First-principles data

## Ti5CN4 (R-3m)
GGA-PBE results
density of states within about 0.2 eV of the Fermi level: 0.370 states/eV per atom

## terbium praseodymium manganese boride (TbPr2MnB7) (Cmcm)
GGA-PBE results
formation energy: -0.41 eV per atom

## cubic perovskite lanthanum aluminium oxide, +2% uniaxial strain along [001]
PET-OMat-S (machine-learned potential) results
energy relative to the unstrained cell: 3.315 meV/atom
uniaxial stress, positive in tension: 4.747 GPa

## ordered Mg0.5Zn0.5GeO3 (R3), on the lattice of MgZnSn2O6
GGA-PBEsol results
hole mass (harmonic mean over directions): 2.015 m_e
shear modulus (Hill average): 30.98 GPa
Young's modulus (Hill average): 66.63 GPa
elastic constant C11: 191.1 GPa
elastic constant C12: 67.92 GPa

## Li2O (Pn-3m)
HSE06 results
calculated band gap: 4.12 eV
measured: Li2O (Fm-3m): band gap 8.0 eV (single crystal)

## WTiCSi (R3m)
MACE-MPA-0 (machine-learned potential) results
formation energy: -0.44 eV per atom

## lithium iron dioxide (P6_3mc), +0.75% biaxial strain in the (0001) plane
MACE-MPA-0 (machine-learned potential) results
remark: not the ground state
energy relative to the unstrained cell: 1.227 meV/atom
mean in-plane stress, positive in tension: 2.646 GPa

## potassium tantalum bismuth oxide (K2TaBiO6) (P4/mmm)
r²SCAN results
formation energy: -2.05 eV per atom